Computed values

r²SCAN gives the (11-20) facet of rhombohedral CoNi3Cu3 (R3m, #160) (4.9 Å thin film) a magnetic moment per atom of 0.6 μB/atom. GGA-PBEsol predicts that the (11-20) surface of GdB2 (P6/mmm) (4.9 Å film) has a magnetic moment per atom of 2.3 μB/atom. r²SCAN gives hexagonal Co3Pd (P-6m2, #187) a magnetic moment per atom of 1.4 μB/atom. HISS gives the (010) facet of double perovskite MgLa2IrO6 (11.2 Å thin film) a magnetic moment per atom of 0.1 μB/atom.